DFT results

PbCaH₄ (Pmn2₁), (100)-oriented surface, slab thickness = 7.2 Å / DFT (PBEsol) / VBM depth below vacuum 4.21 eV
SnGeSiN4 (P21/m) / DFT (LDA) / cell parameter a 8.082 Å / length of lattice vector b 3.098 Å / c-axis length 8.195 Å
Pd5Cu2 (C2/m) / DFT (PBEsol) / density of electronic states g(E) within roughly 0.2 eV on either side of the Fermi level 1.266 states/eV per atom
FeCu₃ (P4/mmm), (110)-oriented surface, slab thickness = 3.6 Å / DFT (PBE) / density of electronic states g(E) within roughly 0.2 eV on either side of the Fermi level 0.535 states/eV per atom / spin polarization near the Fermi level -42.52 % / maximum site-projected spin moment 2.798 μ_B
Al₄SiO₈ (C2/m) / DFT (LDA) / m_h* (harmonic average over directions) 7.369 mₑ
ordered TaW₀.₅Mo₀.₅Al₆ (Pmmm) / DFT (PBE) (remark: doubtful: it includes the strain energy of another functional's geometry) / ΔE_f -0.25 eV/atom
W₃Re (R3̄m), (0001)-oriented surface, slab thickness = 5.4 Å / EAM (force field) / surface energy γ 3.05 J/m^2
In₃GaAl₂N₆ (Cm), Oᵢ (q = 0) center, pure-element reservoirs, 36-atom supercell / MACE-MPA-0 (machine-learned potential) / E_f -0.13 eV
BiScSTe₂ (R3m) / hybrid DFT (HSE06) / calculated minimum direct band gap 0.937 eV
CuBiSCl2 (Cmcm), I substituting for S, 1 in 6 / PBE+D3(BJ) / substitution energy E_sub 1.05 eV
epsilon-InSe (P-6m2), sheet, 1 layer / PBE+D3 / VBM depth below vacuum 5.96 eV
AgAl₅ (P2/m) / PBE+D3(BJ) / density of electronic states g(E) within roughly 0.2 eV on either side of the Fermi level 0.350 states/eV per atom
ordered In₀.₅Ga₀.₅S (P6₃mc), atomically thin sheet, 4-layer slab / HSE06+D3(BJ) / calculated band-gap energy 1.72 eV
Sc2O3 (R-3c) / hybrid DFT (HSE06) / calculated band-gap energy 6.01 eV; vs experimental value: Sc2O3 (cubic, Ia-3): band gap = 6.0 eV
MgPb₃ (P6̄m2) / PET-OMAD-S (machine-learned potential) / ΔE_f -0.01 eV/atom
ordered In₀.₅Ga₀.₅AlO₃ (Cm) / HSE06@PBE / calculated maximum gap around the Fermi energy 4.253 eV / calculated E_gap (HOMO-LUMO) 4.253 eV
ordered Pt₂Ge₀.₂₅Si₀.₇₅ (C2/m), Ga_{Si} center (site 1 of 2), 11.1% Ga doping / DFT (PBEsol) / density of electronic states g(E) within roughly 0.4 eV on either side of the Fermi level 0.284 states/eV per atom
GeScSbSe4 (R3m) / PBE+D3(BJ) / volume 23.6 Å³ per atom
GaAl3As4 (Pm), In substituting for Ga, 1 in 4 / PBE0@PBE / calculated maximum gap around the Fermi energy 2.405 eV / calculated E_gap (HOMO-LUMO) 2.405 eV; vs experimental value: undoped Ga0.25Al0.75As (alloy, F-43m): band gap = 2.0 eV (300 K, indirect, Schottky barrier photoresponse)
Sn₅SiC₆ (P31m), N_{C} center (site 3 of 3), substitution level 1/18 / DFT (r2SCAN) / cell parameter a 6.032 Å / c-axis length 5.713 Å / average nearest-neighbor distance at the 4-coordinate dopant site 2.171 Å / change in average atomic volume 0.330 %
LiFe6Si4 (R-3m) / DFT (LDA) / net magnetization 0.81 Bohr magnetons per atom
Hf₃SeS₅ (P31m) / DFT (LDA) / m_h* (harmonic average over directions) 0.548 mₑ
TiGeO4 (P21/c), (001) surface, 4.9 Å film / hybrid DFT (HSE06) / VBM depth below vacuum 8.27 eV
ordered W₀.₅Mo₀.₅S₂ (Cm) / PBE+D3(BJ) / volume 17.3 Å³ per atom
zirconium monochloride, S_{Cl} center in a sheet, 25% S doping / DFT (PBE) (remark: doubtful) / workfunction 5.41 eV
CaPbTe2, (11-20) film, about 9 Å thick ({110} on the underlying cubic axes), with Se for the outermost Te / DFT (PBE) / VBM depth below vacuum 4.55 eV
CaInAlO₄ (R3m), (112̄0)-oriented surface, slab thickness = 5.1 Å / MACE-MPA-0 (machine-learned potential) / surface energy γ 0.75 J/m^2
Hg₂ZnS₂Se (P3m1) / PBE+D3(BJ) (remark: doubtful: it includes the strain energy of another functional's geometry) / ΔE_f -0.33 eV/atom
δ-NbNi₃, Mo_{Nb} center, substitution level 1/8 / DFT (PBEsol) / cell parameter a 4.196 Å / length of lattice vector b 5.037 Å / c-axis length 4.482 Å / average nearest-neighbor distance at the 12-coordinate dopant site 2.545 Å / change in average atomic volume -0.500 %
15R-zinc sulfide, (112̄0)-oriented surface, slab thickness = 5.7 Å / DFT (PBEsol) / surface energy γ 0.54 J/m^2
rutile-type silica, (001)-oriented surface, slab thickness = 6.7 Å / DFT (PBEsol) / CBM depth below vacuum 4.89 eV; vs experimental value: SiO2 (amorphous): electron affinity = 0.9 eV (298 K)
Ba₂S₃ (I4₁md), (110)-oriented surface, slab thickness = 4.3 Å / hybrid DFT (HSE06) / calculated band-gap energy 2.74 eV